G0W0@ωB97X-D3(BJ)//ωB97X-D3(BJ) predicts that gaseous HMe-amd (name: N,N'-dimethylacetamidine) has a binding energy of the occupied level numbered 7 from the HOMO, degenerate sets counted once of 14.1 eV, a binding energy of the occupied level numbered 8 from the HOMO, degenerate sets counted once of 14.5 eV, a binding energy of the occupied level numbered 9 from the HOMO, degenerate sets counted once of 14.8 eV, a binding energy of the occupied level numbered 10 from the HOMO, degenerate sets counted once of 15.6 eV, a binding energy of the occupied level numbered 11 from the HOMO, degenerate sets counted once of 16.0 eV and a binding energy of the occupied level numbered 12 from the HOMO, degenerate sets counted once of 16.7 eV. r²SCAN gives a near-interface H_i at the GaAs(110)/HfO2 interface (1.7 Å into the amorphous HfO2 from interface 2, the lower (110) face of GaAs against HfO2, bonded to 1 O at charge +1, bonded to 1 Ga + 1 Hf at charge -1) (remark: one site in one model; one charge is only metastable; the H stays a proton, with its electrons on the stack's own atoms; the same calculation in HSE06 missed its lab check) a trap energy E_T − E_V for the +1/0 transition, with respect to the GaAs valence band of 1.24 eV. optB88-vdW//rev-vdW-DF2 predicts that AlHF(ads) → AlH(ads) + F(ads) on Al-terminated Ni2Al3(10-11) (remark: this method puts whole depositions too far uphill) has a ΔE_rxn (species adsorbed separately) of -0.23 eV. PBEsol ΔSCF on r2SCAN+rVV10 geometries gives an N atom (bonded to C and W) of intact adsorbed W(NtBu)2(NMe2)2 on Ir(111) (clean surface) (surface coverage 0.63 nm⁻²) (remark: its lab check passed, but had no case like this; a charge-transfer final state, so the main line may lie higher) a N 1s binding energy (referenced to the Fermi level, calibrated to one measured line) of 396.90 eV. HSE gives a La monovacancy adjacent to a N dopant on an O site (V_{La}–N_{O}) in hexagonal lanthanum sesquioxide (charge -3, spin 1/2, on the O site with 6 La at a mean 2.73 Å, about C1 symmetry, nucleus: La with 6 O at 2.38 to 2.75 Å and 1 N at 2.74 Å, 2.74 Å from the atom with the most spin, mean of 2 alike) a local spin population from Voronoi analysis of -0.002 electrons and a d-projected spin magnetization within the atom's PAW sphere of -0.002 electrons. PBEsol on r2SCAN geometries predicts that Ga diffusion by exchange with a vacancy in cubic OsAl (Pm-3m) (substitutional on the Al site, paired with V_Al) (remark: not checked against measurements; in the lowest pair an atom of Os has filled the Al vacancy and left its own site empty) has an E_b(solute–vacancy), with E_b > 0 for attraction of 0.18 eV. rev-vdW-DF2 gives the surface reaction CH2NH2_ads → CHNH2_ads + H_ads on RuAl(110), Al/Ru termination (remark: not checked against measurements) a ΔE_rxn (species adsorbed separately) of -0.28 eV. r2SCAN molecular dynamics gives the recoil ejection of F from the surface of reconstructed clean monoclinic HfO2(001) after O → 2 F replacement at a density of 5.7 per nm² (outermost F atom with 1 F-Hf bond to the surface, recoil along the outward surface normal, 1.06 nm² cell, 0 K) (remark: not checked against measurements; the fragment may still share charge with the slab where its flight was stopped) an outward kinetic energy of escaped fluorine (estimated, 8.017 eV recoil) of 0.20 eV. G₀W₀@r2SCAN + r2SCAN relaxation energies gives an Au dopant on an In site (Au_{In}) in cubic ordered In0.25Al0.75P (P-43m) (chemically ordered alloy) (remark: spin-orbit coupling matters here, and is left out; less sure for a partly filled d or f shell; the host's gap may be too narrow; not converged with the cell's size; not checked against measurements) a (-1/-2) level relative to the valence band maximum of 1.52 eV. LC-ωPBE-D3(BJ)/SMD//B3LYP-D4 gives the reaction of H3O⁺(aq) with the SiGe model cluster SiH(GeH3)(OH)-GeH3 that hydrolyzes the Si–Ge bond (adduct-free direct pathway, 1 M etchant, 3 added explicit waters) (remark: this method missed its lab check; probably too high, as the hydronium must stay beside the bond; ωB97M-V's barriers for Ge and SiGe are far above those from measured etch rates) an activation free energy at 25 °C (largest rise from the reactants or any earlier minimum) of 151.7 kJ/mol and a log10(k_Eyring/s⁻¹) per bond at 25 °C with 1 mol/L etchant of -13.8. optB88-vdW//rev-vdW-DF2 gives OOH adsorbed on the (0001) surface of Ru precovered with 3.1 Me-amd per nm² (1.59 nm² cell, Me-amd: N,N'-dimethylacetamidinate) (remark: the same calculation in rev-vdW-DF2 missed its lab check on clean surfaces; an adsorbed state may be short-lived; a bond is so stretched that an adsorbate may be little more than its pieces; includes a transfer of charge that depends on the cell, and is probably overstated; the clean surface was searched harder than the layer; the clean surface's cell may differ in width) a shift in adsorption energy vs. the clean surface (positive if weaker) of 0.24 eV. r2SCAN+rVV10 predicts that the reaction Hf(NMe2)4 → Hf(NMe2)3* + NMe2* (dissociative adsorption) on uncovered Mo(110) surface (1.12 nm² supercell) (remark: this method missed its lab check on barriers; a higher saddle may lie on the way; the saddle covers only a later part of the step; the saddle covers only part of the step) has a reverse activation barrier E_a(rev) of 0.64 eV. r2SCAN+rVV10 predicts that an antipolar Pbca Hf0.5Zr0.5O2 (211) slab in vacuum (5 cation layers) (clean film at a biaxial strain of +3%, Hf planes alternating with Zr planes, indexed to a 10.0 × 5.2 × 5.1 Å bulk cell) (remark: not checked against measurements; it may have no barrier to the lower form; only metastable) has a mean d(M–O_2c) on the higher-E_vac face of 2.01 Å, an average Bader charge of 2-fold cation-coordinated oxygen at the higher-vacuum-level surface of -1.27 e, a mean d(M–O_3c) on the higher-E_vac face of 2.15 Å, an average Bader charge of 3-fold cation-coordinated oxygen at the higher-vacuum-level surface of -1.34 e, a mean d(M–O_4c) on the higher-E_vac face of 2.22 Å and an average Bader charge of 4-fold cation-coordinated oxygen at the higher-vacuum-level surface of -1.35 e. LDA on r2SCAN+rVV10 geometries gives a substrate-free ZrO2 film with a thickness of 6 cation layers, cut parallel to the (001) plane of the polar Pca21 crystal (bulk polarization along c, 1×2 supercell (53 Å²) containing 2 In in place of Zr in the central layers and 1 O vacancy, with 2 OH⁻ bound to the positive termination and as many H⁺ to the negative) (remark: not checked against measurements; includes a rearrangement of a face) a solution energy per In from bixbyite-type (C-type) In2O3, precipitating monoclinic ZrO2 of 0.265 eV per In. HSE06-D3(BJ)//r2SCAN+rVV10 gives the reaction Hf(OiPr)3* + F* → Hf vacancy + HfF(OiPr)3(g) at a top Hf atom (originally bonded to 6 F) on HfF4(100) (1.52 nm² cell) (remark: not checked against measurements; a state may be metastable) an E_des of the etch product of 3.67 eV. HSE predicts that N_O near the a-SiO2/a-InGaZnO4 interface (a-InGaZnO4 side of interface 2, d = 1.1 Å) (remark: one site in one model; the glass itself may hold the carrier; the defect moves or rebonds away from this site; an unsure charge correction; this method missed its lab check) has an ε(+4/-1) − E_VBM, a-InGaZnO4 of 1.76 eV. HSE06 (relaxed in HSE06) gives Cl on O's site in amorphous Ga2O3 (mean over sites) (remark: a learned potential made the glass; not checked against measurements) an incorporation energy of ½Cl2 into the O vacancy (initial charge 0, final charge +1, Fermi energy at the CBM, negative if exothermic) of -0.32 eV. LC-ωPBE-D3(BJ)/SMD//B3LYP-D4 predicts that the SiH2(SiH3)-H cluster (silicon model) with its Si-H bond oxidized by H2O2 and HCl in aqueous solution (one-step oxidation by 1 molar preassociated etchant with 3 added explicit waters) (remark: this method missed its lab check; the change with temperature is unreliable) has a log10(k_Eyring/s⁻¹) per bond at 80 °C with 1 mol/L pre-associated etchant of -13.0. GGA-PBEsol gives the band of the O-H stretch of weakly hydrogen-bonded OH bonded to two Al (the highest in wavenumber of 3 such; 2 modes per cell) at the reacting site after the step Ru(dmbd)(CO)3 → Ru(dmbd)(CO)2* + CO (dmbd = 2,3-dimethylbutadiene) on hydroxylated α-Al2O3(0001) (15.3 bridging OH/nm²) (1.4 nm² surface cell) (remark: the product may have lower forms) an average bond length for the stretching mode of 0.969 Å. HSE06-D3(BJ)//r2SCAN+rVV10 gives the etch step (*Si)CH3 + H(g) → *Si• + CH4(g) (H• breaking the last C-Si back bond, from the C side; once the site has reacted with 2 H2) on 4H-SiC(000-1) with a monolayer of H (one on each outermost C atom) (cell area 0.98 nm²) (remark: on the hexagonally stacked one of this polytype's two terraces) a calculated electronic gap of the starting thin slab model, counting surface states of 3.47 eV, an energy of the highest occupied state of the initial slab, referenced to vacuum of -4.69 eV, a vacuum-aligned LUMO level of the starting slab of -1.22 eV and a calculated transition-state bandgap of the thin slab with surface states of 2.11 eV. r2SCAN ΔSCF on r2SCAN+rVV10 geometries predicts that a C atom (in CH3AlCl2; bonded to 3 H and Al, and to Ti of the surface) of reacted AlMeCl2 (inserted into a surface bond) on bare (001) surface of C54-TiSi2 (surface coverage 0.64 nm⁻²) (remark: its lab check passed, but had no case like this; the thin slab distorts; the surface is metastable, as it has a lower form; other products may be lower) has a C 1s binding energy (referenced to the Fermi level, calibrated to one measured line) of 284.04 eV. r2SCAN+rVV10 predicts that an N atom (bonded to H and 2 C, and to Al of the surface; donating 2 H bonds to F) of intact adsorbed HNMe2 on (0001)-oriented AlN with three-quarters of a monolayer of fluorine atoms, referenced to the topmost aluminum layer (surface coverage 1.00 nm⁻²) (remark: the slab has an unscreened polarization field; a bond of the surface opens) has a N-H bond distance of 1.03 Å, a d_min(N–C) of 1.49 Å, a max. N-C bond distance of 1.50 Å, a nitrogen–aluminum bond distance to the surface of 2.00 Å, a H···F length of the shortest donated hydrogen bond of 2.01 Å and a height relative to the topmost heavy atom of the surface before adsorption of 0.3 Å. r2SCAN+rVV10//rev-vdW-DF2 predicts that the reaction Rh(EtCp)(chd)* + H* → Rh(chd)* + EtCpH* on Rh(211) precovered with 11.2 H per nm² (1.78 nm² cell, EtCpH: 1-ethylcyclopentadiene, chd: 1,3-cyclohexadiene) (remark: the same calculation in rev-vdW-DF2 missed its lab check on clean surfaces' barriers; an earlier saddle may be higher; the slab's lower magnetic state isn't used) has an energy barrier measured from the isolated adsorbed reactants of 0.81 eV. r2SCAN+rVV10 predicts that an orthorhombic (Pca2_1) Hf0.5Zr0.5O2(001) ferroelectric capacitor with W(110) electrodes at zero bias (8 cation planes thick, ordered alloy, bcc W strained to fit the film, abrupt single-domain model, polarization counted from cubic fluorite, with Hf in place of all the outermost cations at its top interface, polarized away from the top interface, planes counted from the interface that the polarization points away from) (remark: not checked against measurements) has an average cation charge from Bader analysis in cation layer 1 of 2.45 e, an average cation charge from Bader analysis in cation layer 2 of 2.67 e, an average cation charge from Bader analysis in cation layer 3 of 2.67 e, an average cation charge from Bader analysis in cation layer 4 of 2.67 e, an average cation charge from Bader analysis in cation layer 5 of 2.67 e and an average cation charge from Bader analysis in cation layer 6 of 2.67 e.